## Nb$_{6}$RuAu [Pm$\bar{3}$]
SevenNet-l3i5 (machine-learned potential) results
atomic volume: 18 Å³ per atom

## SrAu2MgGe [Imm2]
PET-MAD-S 1.6 (machine-learned potential) results
atomic volume: 22 Å³ per atom